1. InGaZnO4 (P2/m), Sn on Ga's site next to a vacancy of Zn, with its cations ordered, net spin 1 μB at charge 0 and 0 μB at charge -1: HISS + one-dimensional multiphonon theory with HSE06 coupling (remark: one charge is never the lowest (negative U); such values missed their lab check badly, and real capture can be far faster) direct MPE electron capture cross section at 300 K (initial charge 0) 8.2e-19 cm²
2. rutile tin(IV) oxide (P42/mnm), Al_Sn, spin magnetic moments of 2 and 1 μB in charge states +1 and 0, respectively: HISS + one-dimensional multiphonon theory with HSE06 coupling (remark: such values missed their lab check badly, and real capture can be far faster) direct multiphonon-emission cross section for valence-band hole capture at 300 K, q = 0 3.7e-15 cm²
3. ordered Hf0.5Zr0.5O2 (Pc), Y_Zr, spin magnetic moments of 1 and 0 μB in charge states 0 and -1, respectively: HISS + one-dimensional multiphonon theory with HSE06 coupling (remark: the same atoms are lower as another defect; the carrier changes its orbital on the way; the host also self-traps holes; from an extrapolated curve; near or past the s-wave limit, so it only shows fast capture; such values missed their lab check badly, and real capture can be far faster) direct multiphonon-emission cross section for valence-band hole capture at 300 K, q = -1 3.3e-13 cm²
4. α-quartz SiO2 (P3221), Al on Si's site next to interstitial H, net spin 0 μB at charge 0 and 1 μB at charge -1: DD-r2SCAN + one-dimensional multiphonon theory with HSE06 coupling (remark: one charge is never the lowest (negative U); one vibration describes it poorly; the carrier changes its orbital on the way; from an extrapolated curve; such values missed their lab check badly, and real capture can be far faster) direct MPE electron capture cross section at 300 K (initial charge 0) 1.6e-22 cm²
5. baddeleyite-type hafnium(IV) oxide, (Si_Hf–W_Hf) defect complex, spin magnetic moments of 0 and 1 μB in charge states +2 and +1, respectively: r2SCAN + one-dimensional multiphonon theory with HSE06 coupling (remark: from an extrapolated curve; other routes probably dominate; such values missed their lab check badly, and real capture can be far faster) direct MPE electron capture cross section at 300 K (initial charge +2) 5.2e-17 cm²
6. hexagonal lanthanum sesquioxide (P-3m1), N_O, spin magnetic moments of 1 and 0 μB in charge states +2 and +1, respectively: HSE06 + one-dimensional multiphonon theory (remark: one charge is never the lowest (negative U); the host also self-traps holes; such values missed their lab check badly, and real capture can be far faster) direct multiphonon-emission cross section for valence-band hole capture at 300 K, q = +1 9.8e-19 cm², direct multiphonon-emission cross section for valence-band hole capture at 150 K, q = +1 8.5e-20 cm², direct multiphonon-emission cross section for valence-band hole capture at 450 K, q = +1 3.7e-18 cm², direct multiphonon hole capture coefficient at 300 K for the defect in charge state +1 7.6e-12 cm³/s, apparent activation energy Eσ for hole capture at charge +1, from the cross-section near 300 K 0.09 eV
7. rutile titanium(IV) oxide, Ir_Ti, spin magnetic moments of 0 and 1 μB in charge states -1 and -2, respectively: HISS + one-dimensional multiphonon theory with HSE06 coupling (remark: depends on the cell's size; from an extrapolated curve; such values missed their lab check badly, and real capture can be far faster) direct MPE electron capture cross section at 300 K (initial charge -1) 6.3e-16 cm²
8. alpha-Al2O3 (R-3c), interstitial Pt, net spin 1 μB at charge +1 and 0 μB at charge 0: HSE06 + one-dimensional multiphonon theory (remark: one vibration describes it poorly; such values missed their lab check badly, and real capture can be far faster) direct multiphonon-emission cross section for valence-band hole capture at 300 K, q = 0 1e-23 cm², direct multiphonon-emission cross section for valence-band hole capture at 150 K, q = 0 7.8e-24 cm², direct multiphonon-emission cross section for valence-band hole capture at 450 K, q = 0 2.3e-23 cm², direct multiphonon hole capture coefficient at 300 K for the defect in charge state 0 8e-17 cm³/s, apparent activation energy Eσ for hole capture at charge 0, from the cross-section near 300 K 0.03 eV
9. zinc-blende GaAs (F-43m), Si on As's site next to a vacancy of As, net spin 1 μB at charge +1 and 0 μB at charge 0: HISS + one-dimensional multiphonon theory with HSE06 coupling (remark: one charge is never the lowest (negative U); one vibration describes it poorly; such values missed their lab check badly, and real capture can be far faster) direct multiphonon-emission cross section for valence-band hole capture at 300 K, q = 0 4.3e-16 cm²
10. ZrSiO4 (I41/amd), vacancy of Zr, net spin 1 μB at charge +1 and 0 μB at charge 0: r2SCAN + one-dimensional multiphonon theory with HSE06 coupling (remark: the spin is unsure; from an extrapolated curve; near or past the s-wave limit, so it only shows fast capture; such values missed their lab check badly, and real capture can be far faster) direct multiphonon-emission cross section for valence-band hole capture at 300 K, q = 0 1.3e-14 cm²
11. MgO (Fm-3m), vacancy of Mg, net spin 1 μB at charge -1 and 0 μB at charge -2: HISS + one-dimensional multiphonon theory with HSE06 coupling (remark: the carrier changes its orbital on the way; from an extrapolated curve; near or past the s-wave limit, so it only shows fast capture; such values missed their lab check badly, and real capture can be far faster) direct multiphonon-emission cross section for valence-band hole capture at 300 K, q = -2 7.3e-13 cm²
12. 4H-carborundum, vanadium dopant on a silicon site adjacent to a missing carbon atom, at h-C and h-Si lattice sites, total magnetization 2 μB for q = +1 and 1 μB for q = 0: HSE06 + one-dimensional multiphonon theory (remark: the spin is unsure; the carrier changes its orbital on the way; from an extrapolated curve; other routes probably dominate; such values missed their lab check badly, and real capture can be far faster) direct MPE electron capture cross section at 300 K (initial charge +1) 4.8e-20 cm², direct MPE electron capture cross section at 150 K (initial charge +1) 2.4e-20 cm², direct MPE electron capture cross section at 450 K (initial charge +1) 1.5e-19 cm², Cn (300 K, direct multiphonon capture, defect charge q = +1 before capture) 9.4e-13 cm³/s, thermal activation energy of σn near 300 K, electron capture at q = +1 0.06 eV